Calculated properties

compound; symmetry; case; method; work function φ [eV]
NbVMo2; Fm-3m; (110) surface, 4.4 Å film; HISS+SOC; 4.5